At the DD-r2SCAN level, the nitrogen-vacancy (NV) center (NC–VC) in C in Fd3̄m, cubic (N↑ − N↓ equivalent to 1 μB at q = 0 and 2 μB at q = -1) (remark: may be a broken-symmetry spin state) shows a configuration-coordinate difference ΔQ between the q = 0 and q = -1 equilibrium geometries of 0.37 amu^½ Å and a maximum ionic displacement between the 0 and -1 charge states of 0.06 Å.
According to PBE0-D3(BJ)//ωB97X-D3(BJ), the CpRu(CO)2(C2H5) + PH₃ gas-phase protolysis to Ru(C₂H₅)(PH₂)(CO)₂ + CpH (remark: the same calculation in ωB97M-V missed its lab check on transition metals' reaction enthalpies) has a Δ_rH(298 K) of 154.4 kJ mol⁻¹.